Calculated properties

| formula | symmetry | system | theory | remark | result |
|---|---|---|---|---|---|
| GeSiC | P3m1 | (11-20) surface, 8.3 Å film | DFT (PBE) | - | mean density of states in a window of roughly ±0.2 eV centred on E_F 0.317 states/eV per atom |
| rock-salt cadmium oxide | - | - | SCAN | doubtful | mean density of states in a window of roughly ±0.2 eV centred on E_F 0.015 states/eV per atom |
| TiZrSi4 | No. 22 | (1 1 0) slab, film thickness 6.4 Å | DFT (PBEsol) | - | mean density of states in a window of roughly ±0.2 eV centred on E_F 0.521 states/eV per atom |
| β-PbLi | - | (1 1 0) slab, film thickness 12.4 Å | DFT (PBEsol) | doubtful: the k-mesh, or the interpolation on it, may be too coarse | mean density of states in a window of roughly ±0.2 eV centred on E_F 0.278 states/eV per atom |
| Heusler MnRh2Sn | Fm-3m | - | DFT (LDA) | - | mean density of states in a window of roughly ±0.2 eV centred on E_F 0.582 states/eV per atom; average v_F 3.754 10⁵ m/s; spin polarization near the Fermi level -9.89 %; highest spin moment of any atom 3.621 μB |
| MoWSi4 | No. 65 | - | DFT (PBE) | doubtful | mean density of states in a window of roughly ±0.2 eV centred on E_F 0.086 states/eV per atom |
| L10 PtPd | - | (1 0 1) slab, film thickness 11.4 Å | DFT (PBE) | - | mean density of states in a window of roughly ±0.2 eV centred on E_F 2.036 states/eV per atom |
| Ta3B2 | - | (100) film, about 9 Å thick, with Mo for the outermost Ta | DFT (PBEsol) | - | mean density of states in a window of roughly ±0.2 eV centred on E_F 0.598 states/eV per atom |
| PdNiGe2 | No. 31 | (1 0 0) slab, film thickness 7.1 Å | DFT (LDA) | - | mean density of states in a window of roughly ±0.2 eV centred on E_F 0.442 states/eV per atom |
| MnTa | No. 65 | - | PW91 | - | mean density of states in a window of roughly ±0.2 eV centred on E_F 0.990 states/eV per atom; average v_F 4.233 10⁵ m/s; spin polarization near the Fermi level 32.92 %; highest spin moment of any atom 1.001 μB |
| CuSn4 | Ccce | (110) surface, 11.3 Å film | DFT (PBEsol) | doubtful | mean density of states in a window of roughly ±0.2 eV centred on E_F 0.459 states/eV per atom |
| α-iron | - | (1 1 0) slab, film thickness 13.8 Å | DFT (r2SCAN) | - | mean density of states in a window of roughly ±0.2 eV centred on E_F 0.891 states/eV per atom; spin polarization near the Fermi level -69.65 %; highest spin moment of any atom 2.946 μB |
| CsCl-type ruthenium aluminide | - | (1 1 0) slab, film thickness 8.4 Å | revPBE | - | mean density of states in a window of roughly ±0.2 eV centred on E_F 0.840 states/eV per atom |
| C49 TiSi2 | Cmcm | - | PW91 | - | mean density of states in a window of roughly ±0.2 eV centred on E_F 0.273 states/eV per atom |
| rock-salt ZrN | Fm-3m | (001) surface, 11.5 Å film | DFT (PBEsol) | - | mean density of states in a window of roughly ±0.2 eV centred on E_F 0.337 states/eV per atom |
| orthorhombic SnAg3 | - | (1 0 0) slab, film thickness 9.8 Å | r2SCAN+D3(BJ)+SOC | - | mean density of states in a window of roughly ±0.2 eV centred on E_F 0.274 states/eV per atom |
| CaC2-type lanthanum dicarbide | - | (1 1 0) slab, film thickness 8.4 Å | DFT (r2SCAN) | - | mean density of states in a window of roughly ±0.2 eV centred on E_F 0.333 states/eV per atom |
| full-Heusler SnMnNi2 | - | (1 1 0) slab, film thickness 4.2 Å | DFT (PBE) | - | mean density of states in a window of roughly ±0.2 eV centred on E_F 0.699 states/eV per atom; spin polarization near the Fermi level -14.50 %; highest spin moment of any atom 3.955 μB |
| SrBi3 | Pm-3m | (111) surface, 11.5 Å film | DFT (PBEsol) | - | mean density of states in a window of roughly ±0.2 eV centred on E_F 0.673 states/eV per atom |
| tellurium (Te) | No. 221 | (0 0 1) slab, film thickness 12.8 Å | DFT (LDA) | - | mean density of states in a window of roughly ±0.2 eV centred on E_F 0.574 states/eV per atom |
| W3Ge2Si4 | No. 12 | (1 0 0) slab, film thickness 17.8 Å | DFT (PBE) | - | mean density of states in a window of roughly ±0.2 eV centred on E_F 0.313 states/eV per atom |
| rammelsbergite (nickel diarsenide) | - | (1 0 0) slab, film thickness 9.3 Å | DFT (PBEsol) | - | mean density of states in a window of roughly ±0.2 eV centred on E_F 0.334 states/eV per atom |
| iron palladium (FePd) | No. 166 | (11-20) slab, film thickness 4.0 Å | DFT (PBEsol) | - | mean density of states in a window of roughly ±0.2 eV centred on E_F 0.995 states/eV per atom; spin polarization near the Fermi level -66.37 %; highest spin moment of any atom 2.975 μB |
| B20 AlPt | No. 198 | (0 0 1) slab, film thickness 4.9 Å | DFT (PBE) | - | mean density of states in a window of roughly ±0.2 eV centred on E_F 0.397 states/eV per atom |